[transition-state theory on r2SCAN+rVV10] amorphous SiO2 film surface with an areal OH density of 4.1/nm², reaction O-[C6H15Si]* + Ru(EtCp)2 → O-Ru(EtCp)* + [C6H15Si]EtCp (Ru(EtCp)2 = bis(ethylcyclopentadienyl)ruthenium) at a full inhibitor layer of (tert-butyl)(dimethylamino)dimethylsilane (bound by SiMe2(tBu)(NMe2) + H* → SiC6H15* + C2H7N; 2.1 per nm²), 1.45 nm² cell, gas at 10 Pa (remark: not checked against measurements; from a constrained structure, not a true saddle; one patch of a glass that a learned potential made; the final products' energy is unknown; the slab has a lower form; with estimated vibrations): log₁₀ of the net reaction rate per surface site (s⁻¹) at 150 °C, side reactions ignored = -68.1, log₁₀ of the net reaction rate per surface site (s⁻¹) at 250 °C, side reactions ignored = -55.7, log₁₀ of the net reaction rate per surface site (s⁻¹) at 350 °C, side reactions ignored = -47.3